{"formula": "WGe3O8", "sg": "Immm", "xc": "PET-OMAD-S (machine-learned potential)", "shear modulus (Hill average) [GPa]": 117.8, "Young's modulus (Hill average) [GPa]": 294.8, "highest zone-centre vibration of the computed cell [cm⁻¹]": 768.9, "Poisson's ratio (Hill average)": 0.252, "longitudinal speed of sound in a polycrystal [km/s]": 6.999, "transverse speed of sound in a polycrystal [km/s]": 4.032}
{"formula": "Fe3Se4 (triiron tetraselenide)", "sg": "Fd-3m, cubic", "xc": "r²SCAN", "remark": "not the ground state; doubtful", "shear modulus (Hill average) [GPa]": 22.00, "Young's modulus (Hill average) [GPa]": 59.72, "elastic constant C11 [GPa]": 92.49, "elastic constant C12 [GPa]": 58.52, "elastic constant C44 [GPa]": 26.15, "Poisson's ratio (Hill average)": 0.357}
{"formula": "AlTaO4 (aluminum tantalate)", "sg": "F-43m, cubic", "xc": "PBEsol", "shear modulus (Hill average) [GPa]": 21.31, "Young's modulus (Hill average) [GPa]": 59.66, "elastic constant C11 [GPa]": 117.8, "elastic constant C12 [GPa]": 90.33, "elastic constant C44 [GPa]": 28.63}
{"formula": "WAg3", "sg": "Pmmm", "xc": "EAM (force field)", "shear modulus (Hill average) [GPa]": 34.40, "Young's modulus (Hill average) [GPa]": 94.32, "Poisson's ratio (Hill average)": 0.371, "longitudinal speed of sound in a polycrystal [km/s]": 3.715, "transverse speed of sound in a polycrystal [km/s]": 1.681, "elastic Debye temperature [K]": 218.2}
{"formula": "Nb4Ti", "sg": "R-3m, rhombohedral", "xc": "PET-OMat-S (machine-learned potential)", "shear modulus (Hill average) [GPa]": 20.66, "Young's modulus (Hill average) [GPa]": 59.28, "elastic constant C11 [GPa]": 175.6, "elastic constant C12 [GPa]": 134.1, "elastic constant C13 [GPa]": 141.0, "elastic constant C33 [GPa]": 186.4}
{"formula": "PbGe3Si2N8", "sg": "R-3m, rhombohedral", "xc": "PET-OMat-S (machine-learned potential)", "shear modulus (Hill average) [GPa]": 151.8, "Young's modulus (Hill average) [GPa]": 365.2, "elastic constant C11 [GPa]": 441.8, "elastic constant C12 [GPa]": 105.9, "elastic constant C13 [GPa]": 80.25, "elastic constant C33 [GPa]": 427.6}
{"formula": "Ag2Cu2Ca", "sg": "I4/mmm, tetragonal", "xc": "PET-OMat-S (machine-learned potential)", "shear modulus (Hill average) [GPa]": 16.64, "Young's modulus (Hill average) [GPa]": 46.09, "elastic constant C11 [GPa]": 73.59, "elastic constant C12 [GPa]": 57.03, "elastic constant C13 [GPa]": 63.37, "elastic constant C33 [GPa]": 98.10}
{"formula": "CaSrN2H", "sg": "P-1, triclinic", "xc": "PET-OMat-S (machine-learned potential)", "shear modulus (Hill average) [GPa]": 23.99, "Young's modulus (Hill average) [GPa]": 61.24, "highest zone-centre vibration of the computed cell [cm⁻¹]": 1243, "energy of mixing from Sr2N2H and Ca2N2H in the C2/c structure [meV/atom]": 11.63, "Poisson's ratio (Hill average)": 0.277, "longitudinal speed of sound in a polycrystal [km/s]": 4.969}
{"formula": "CuScOS", "sg": "P4/nmm, tetragonal", "xc": "PET-OMat-S (machine-learned potential)", "shear modulus (Hill average) [GPa]": 19.86, "Young's modulus (Hill average) [GPa]": 55.77, "elastic constant C11 [GPa]": 190.7, "elastic constant C12 [GPa]": 71.49, "elastic constant C13 [GPa]": 62.27, "elastic constant C33 [GPa]": 123.9}
{"formula": "MgCd2Zn2Se5", "sg": "Imm2", "xc": "MACE-MPA-0+D3(BJ) (machine-learned potential)", "shear modulus (Hill average) [GPa]": 16.49, "Young's modulus (Hill average) [GPa]": 44.75, "Poisson's ratio (Hill average)": 0.357, "longitudinal speed of sound in a polycrystal [km/s]": 3.852, "transverse speed of sound in a polycrystal [km/s]": 1.818, "elastic Debye temperature [K]": 206.2}
{"formula": "Ca3Sr2La", "sg": "P4/mmm, tetragonal", "xc": "PET-MAD-S 1.6 (machine-learned potential)", "shear modulus (Hill average) [GPa]": 6.82, "Young's modulus (Hill average) [GPa]": 17.63, "elastic constant C11 [GPa]": 28.99, "elastic constant C12 [GPa]": 1.51, "elastic constant C13 [GPa]": 13.71, "elastic constant C33 [GPa]": 14.01}
{"formula": "GaAlIn2S4", "sg": "P1, triclinic", "xc": "PET-OMAD-S (machine-learned potential)", "shear modulus (Hill average) [GPa]": 19.36, "Young's modulus (Hill average) [GPa]": 48.39, "Poisson's ratio (Hill average)": 0.249, "longitudinal speed of sound in a polycrystal [km/s]": 3.775, "transverse speed of sound in a polycrystal [km/s]": 2.181, "elastic Debye temperature [K]": 252.8}
{"formula": "Au2Al2SSe3", "sg": "C2", "xc": "PBEsol", "shear modulus (Hill average) [GPa]": 13.66, "Young's modulus (Hill average) [GPa]": 36.83, "Poisson's ratio (Hill average)": 0.348, "longitudinal speed of sound in a polycrystal [km/s]": 2.968, "transverse speed of sound in a polycrystal [km/s]": 1.434}
{"formula": "ZrNi4Cu", "sg": "F-43m", "xc": "MACE-MPA-0 (machine-learned potential)", "shear modulus (Hill average) [GPa]": 81.94, "Young's modulus (Hill average) [GPa]": 213.7, "elastic constant C11 [GPa]": 272.0, "elastic constant C12 [GPa]": 136.7, "elastic constant C44 [GPa]": 93.09, "Poisson's ratio (Hill average)": 0.304}
{"formula": "Cd2Hg2Se3Te", "sg": "P-4m2, tetragonal", "xc": "PBEsol", "shear modulus (Hill average) [GPa]": 14.30, "Young's modulus (Hill average) [GPa]": 39.08, "elastic constant C11 [GPa]": 72.96, "elastic constant C12 [GPa]": 31.67, "elastic constant C13 [GPa]": 43.18, "elastic constant C33 [GPa]": 58.39}
{"formula": "Ge5SSe2Te2", "sg": "Cm, monoclinic", "xc": "PET-MAD-S 1.6 (machine-learned potential)", "shear modulus (Hill average) [GPa]": 21.07, "Young's modulus (Hill average) [GPa]": 51.14, "Poisson's ratio (Hill average)": 0.213, "longitudinal speed of sound in a polycrystal [km/s]": 3.283, "transverse speed of sound in a polycrystal [km/s]": 1.982, "elastic Debye temperature [K]": 223.0}
{"formula": "Sn3ZnMg2O6", "sg": "Fmm2, orthorhombic", "xc": "MACE-MPA-0 (machine-learned potential)", "shear modulus (Hill average) [GPa]": 24.29, "Young's modulus (Hill average) [GPa]": 65.91, "highest zone-centre vibration of the computed cell [cm⁻¹]": 527.9, "energy of mixing from MgSnO2 and ZnSnO2 in the I4mm structure [meV/atom]": 4.666, "Poisson's ratio (Hill average)": 0.357, "longitudinal speed of sound in a polycrystal [km/s]": 4.882}
{"formula": "Hf4BN3", "sg": "Pm-3m, cubic", "xc": "PET-OMAD-S (machine-learned potential)", "shear modulus (Hill average) [GPa]": 159.6, "Young's modulus (Hill average) [GPa]": 390.4, "elastic constant C11 [GPa]": 516.3, "elastic constant C12 [GPa]": 94.56, "elastic constant C44 [GPa]": 132.3, "Poisson's ratio (Hill average)": 0.223}
{"formula": "Sn3Ge3Se4Te2", "sg": "Cm, monoclinic", "xc": "PET-OMAD-S (machine-learned potential)", "shear modulus (Hill average) [GPa]": 20.30, "Young's modulus (Hill average) [GPa]": 51.64, "Poisson's ratio (Hill average)": 0.272, "longitudinal speed of sound in a polycrystal [km/s]": 3.247, "transverse speed of sound in a polycrystal [km/s]": 1.818, "elastic Debye temperature [K]": 203.9}
{"formula": "Bi3AgS6", "sg": "P-1, triclinic", "xc": "MACE-MPA-0 (machine-learned potential)", "shear modulus (Hill average) [GPa]": 11.92, "Young's modulus (Hill average) [GPa]": 32.46, "Poisson's ratio (Hill average)": 0.361, "longitudinal speed of sound in a polycrystal [km/s]": 3.001, "transverse speed of sound in a polycrystal [km/s]": 1.400, "elastic Debye temperature [K]": 159.8}
{"formula": "Ga3RhIr2Mg3", "sg": "P-62m, hexagonal", "xc": "PET-OMAD-S (machine-learned potential)", "shear modulus (Hill average) [GPa]": 46.45, "Young's modulus (Hill average) [GPa]": 124.1, "elastic constant C11 [GPa]": 206.6, "elastic constant C12 [GPa]": 110.5, "elastic constant C13 [GPa]": 101.5, "elastic constant C33 [GPa]": 134.1}
{"formula": "GaHg2AgS4", "sg": "I-42m, tetragonal", "xc": "PBEsol", "shear modulus (Hill average) [GPa]": 18.31, "Young's modulus (Hill average) [GPa]": 50.26, "elastic constant C11 [GPa]": 81.25, "elastic constant C12 [GPa]": 59.14, "elastic constant C13 [GPa]": 58.24, "elastic constant C33 [GPa]": 77.21}
{"formula": "InSc6N7", "sg": "I4/mmm, tetragonal", "xc": "PET-OMAD-S (machine-learned potential)", "shear modulus (Hill average) [GPa]": 142.9, "Young's modulus (Hill average) [GPa]": 344.6, "elastic constant C11 [GPa]": 404.1, "elastic constant C12 [GPa]": 82.53, "elastic constant C13 [GPa]": 105.9, "elastic constant C33 [GPa]": 361.2}
{"formula": "BaPbSe2", "sg": "P4/mmm", "xc": "PET-OMat-S (machine-learned potential)", "shear modulus (Hill average) [GPa]": 21.47, "Young's modulus (Hill average) [GPa]": 54.36, "elastic constant C11 [GPa]": 66.46, "elastic constant C12 [GPa]": 36.52, "elastic constant C13 [GPa]": 12.55, "elastic constant C33 [GPa]": 92.51}
{"formula": "ZrLuSbO6", "sg": "P312, trigonal", "xc": "SevenNet-0 (machine-learned potential)", "shear modulus (Hill average) [GPa]": 66.70, "Young's modulus (Hill average) [GPa]": 173.0, "elastic constant C11 [GPa]": 270.4, "elastic constant C12 [GPa]": 132.0, "elastic constant C13 [GPa]": 97.37, "elastic constant C33 [GPa]": 154.5}
{"formula": "Zn3V2O8 (zinc orthovanadate)", "sg": "P-1, triclinic", "xc": "CHGNet 0.3.0 (machine-learned potential)", "shear modulus (Hill average) [GPa]": 16.46, "Young's modulus (Hill average) [GPa]": 43.58, "Poisson's ratio (Hill average)": 0.324, "longitudinal speed of sound in a polycrystal [km/s]": 3.913, "transverse speed of sound in a polycrystal [km/s]": 1.997, "elastic Debye temperature [K]": 282.0}
{"formula": "Zr2HfAs4", "sg": "I-42d, tetragonal", "xc": "PET-OMAD-S (machine-learned potential)", "shear modulus (Hill average) [GPa]": 62.05, "Young's modulus (Hill average) [GPa]": 159.1, "highest zone-centre vibration of the computed cell [cm⁻¹]": 214.5, "energy of mixing from Hf3As4 and Zr3As4 in the I-43d structure [meV/atom]": 0.290, "Poisson's ratio (Hill average)": 0.282, "longitudinal speed of sound in a polycrystal [km/s]": 4.955}
{"formula": "FeGa2AsS3", "sg": "Cm, monoclinic", "xc": "SevenNet-0 (machine-learned potential)", "remark": "not the ground state", "shear modulus (Hill average) [GPa]": 14.61, "Young's modulus (Hill average) [GPa]": 36.78, "Poisson's ratio (Hill average)": 0.259, "longitudinal speed of sound in a polycrystal [km/s]": 3.454, "transverse speed of sound in a polycrystal [km/s]": 1.971, "elastic Debye temperature [K]": 228.9}
{"formula": "Cu2Ta", "sg": "I4/mmm, tetragonal", "xc": "SevenNet-0 (machine-learned potential)", "remark": "doubtful: it relaxed to a cell whose proportions differ from the given one's by over 8%", "shear modulus (Hill average) [GPa]": 42.78, "Young's modulus (Hill average) [GPa]": 115.5, "elastic constant C11 [GPa]": 181.8, "elastic constant C12 [GPa]": 138.8, "elastic constant C13 [GPa]": 94.35, "elastic constant C33 [GPa]": 152.9}
{"formula": "Ni2PtCoFe2", "sg": "P4mm, tetragonal", "xc": "PET-OMat-S (machine-learned potential)", "shear modulus (Hill average) [GPa]": 69.13, "Young's modulus (Hill average) [GPa]": 183.2, "elastic constant C11 [GPa]": 306.4, "elastic constant C12 [GPa]": 78.60, "elastic constant C13 [GPa]": 146.7, "elastic constant C33 [GPa]": 217.9}
{"formula": "Ga3V2Ti", "sg": "Cmmm, orthorhombic", "xc": "PET-OMAD-S (machine-learned potential)", "shear modulus (Hill average) [GPa]": 64.04, "Young's modulus (Hill average) [GPa]": 166.6, "Poisson's ratio (Hill average)": 0.301, "longitudinal speed of sound in a polycrystal [km/s]": 5.637, "transverse speed of sound in a polycrystal [km/s]": 3.008, "elastic Debye temperature [K]": 414.8}
{"formula": "B2Al2NP3", "sg": "C2", "xc": "PBEsol", "shear modulus (Hill average) [GPa]": 85.53, "Young's modulus (Hill average) [GPa]": 213.9, "Poisson's ratio (Hill average)": 0.250, "Vickers hardness (empirical estimate) [GPa]": 12.92, "longitudinal speed of sound in a polycrystal [km/s]": 9.455, "transverse speed of sound in a polycrystal [km/s]": 5.457}